Computed values

* CHC(O)CC(CH)O* fragmentation step giving CHC(O)CCO* + CH* on an Ir(100) slab: rev-vdW-DF2 (remark: this method missed its lab check) activation barrier relative to the adsorbed reactant 0.84 eV
* reaction Rh(EtCp)(CO)2* → Rh(CO)2* + (EtCp)* on Rh(111) precovered with 10.2 H per nm², slab cell with a surface area of 1.57 nm²: optB88-vdW//rev-vdW-DF2 (remark: the same calculation in rev-vdW-DF2 missed its lab check on clean surfaces' barriers; DFT didn't follow the whole path) activation barrier relative to the adsorbed reactant 0.75 eV, E_TS − E(gas-phase reactant) -2.39 eV, difference in gas-referenced transition-state energy between the covered and clean surfaces (covered − clean) 0.65 eV
* the reaction CH3NCH* → CH3N* + CH* on Al-terminated NiAl(100): RPBE//rev-vdW-DF2 activation barrier relative to the adsorbed reactant 1.15 eV
* SiCl4* → SiCl3* + Cl* elementary reaction on Si-terminated CoSi2 ((111) facet) with 3.4 cyclopentadienyl groups per nm² preadsorbed, slab cell with a surface area of 1.49 nm²: r²SCAN+rVV10//rev-vdW-DF2 (remark: the same calculation in rev-vdW-DF2 missed its lab check on clean surfaces' barriers; the barrier may be too high, as the path starts above the reactants' lowest state; the surface itself rearranges; the layer rearranges into a higher form than its reference, and a lower one may exist; the search may have missed a lower arrangement of the layer; the barrier may be too low, as DFT didn't follow the whole path) activation barrier relative to the adsorbed reactant 1.91 eV, E_TS − E(gas-phase reactant) 1.45 eV
* reaction Ru(Me-amd)2* → Ru(CH3NC(CH3)NCH2)(Me-amd)* + H* on Al/Ru-terminated RuAl(110), Me-amd: N,N'-dimethylacetamidinate: RPBE//rev-vdW-DF2 activation barrier relative to the adsorbed reactant 0.69 eV
* the reaction CF3C(O)CHC(CF)O* → CF2C(O)CHC(CF)O* + F* on Al/Cu-terminated θ-CuAl2(101): optB88-vdW//rev-vdW-DF2 (remark: the same calculation in rev-vdW-DF2 missed its lab check) activation barrier relative to the adsorbed reactant 0.58 eV
* elementary step HCHO* → CH2* + O* on O-covered Ru(0001) with 11.8 preadsorbed O atoms per nm², slab cell with a surface area of 1.02 nm²: RPBE//rev-vdW-DF2 (remark: the barrier may be too high, as the path starts above the reactants' lowest state; the layer rearranges into a higher form than its reference, and a lower one may exist; the reactant is unbound in this method, so this means little) activation barrier relative to the adsorbed reactant 1.40 eV
* SiBr(a) → Br(a) + Si(a) on the Mo5Si3(110) surface terminated by Si: r²SCAN+rVV10//rev-vdW-DF2 (remark: the same calculation in rev-vdW-DF2 missed its lab check) activation barrier relative to the adsorbed reactant 0.92 eV
* dissociation of adsorbed Si2H6 into 2 adsorbed SiH3 on Mo(321) at a Cl precoverage of 7.2 nm⁻², slab cell with a surface area of 1.11 nm²: rev-vdW-DF2 (remark: this method missed its lab check on clean surfaces' barriers; the layer rearranges into a higher form than its reference, and a lower one may exist; an adsorbed state may be short-lived; it may split as it lands; only an estimate, as no saddle converged) activation barrier relative to the adsorbed reactant 0.28 eV
* SiF4* → SiF3* + F* on Si-terminated Mo3Si(110) with 14.8 F nm⁻² preadsorbed, slab cell with a surface area of 1.35 nm²: r²SCAN+rVV10//rev-vdW-DF2 (remark: the same calculation in rev-vdW-DF2 missed its lab check on clean surfaces' barriers; the surface itself rearranges; the layer rearranges into a lower form than its reference; the layer has a lower arrangement that the search missed; the barrier may be too high, as the path starts above the reactants' lowest state; counts from the reactant's rearranged layer; the top may be too high, as its layer is in a higher form than the reactant's; may include a further rebuilding of the surface) activation barrier relative to the adsorbed reactant 2.43 eV
* reaction Hf(CH3O)(MeCp)2(CH3)* → Hf(MeCp)2(CH3)* + CH3O* on Hf/N-terminated HfN(100): optB88-vdW//rev-vdW-DF2 (remark: the same calculation in rev-vdW-DF2 missed its lab check) activation barrier relative to the adsorbed reactant 1.00 eV, E_TS − E(gas-phase reactant) -1.52 eV
* elementary step SiClF2* → SiClF* + F* on the Si-terminated (210) surface of HfSi (cell with b < c < a): optB88-vdW//rev-vdW-DF2 (remark: the same calculation in rev-vdW-DF2 missed its lab check) activation barrier relative to the adsorbed reactant 0.30 eV
* decomposition CH3N(CH3)CHC(CH3)O* → N(CH3)2* + CH3C(CH)O* on CuAl(001) in its η2 phase (Al/Cu-terminated, axes b < c < a): r²SCAN+rVV10//rev-vdW-DF2 (remark: the same calculation in rev-vdW-DF2 missed its lab check) activation barrier relative to the adsorbed reactant 0.73 eV